[r2SCAN ΔSCF on r2SCAN+rVV10 geometries] W(110) surface with a 1/2 ML (2×1) oxygen overlayer in threefold sites, surface W atom (bonded to O and 10 W, and to N of the adsorbate; 1.1 Å below the adsorbate-free surface's top heavy atom) beside the adsorbed product of the step NH3 → NH2* + H* (NH3 dissociates at a bond to H), coverage 0.88 per nm² (remark: its lab check passed, but had no case like this; the product may have lower forms): BE(W 4f7/2) relative to the Fermi edge with single-line experimental calibration = 31.70 eV, XPS chemical shift of W 4f7/2 from the substrate component = 0.31 eV, initial-state W 4f7/2 chemical shift referenced to the substrate signal = 0.44 eV, W 4f7/2 final-state shift vs. the substrate line = -0.13 eV